First-principles data

Q: What does transition-state theory on optB88-vdW//r2SCAN+rVV10 (no better than guessing on published processes) give for the initial uptake of bis(ethylcyclopentadienyl)ruthenium after the inhibitor 1-hexyne (100 Pa; a full layer wherever it stays) on bare Ru(0001) versus methylated amorphous SiO2 (a model of SiOCH), with 2.8 Si-CH3 and 1.4 OH per nm² (precursor at 10 Pa) (remark: r2SCAN+rVV10 missed its lab check on sticking probabilities; first steps on ideal surfaces, not a film's selectivity; one patch of a glass that a learned potential made; the slab may have a lower form; this approach missed its lab check on selectivity; uptake on Ru(0001) is rough; uptake on SiOCH may be too high)?
A: The log10 of the uptake rate on Ru(0001) over that on SiOCH (250 °C) is -33.0 and the log10 of the uptake rate on Ru(0001) over that on SiOCH (350 °C) is -28.5.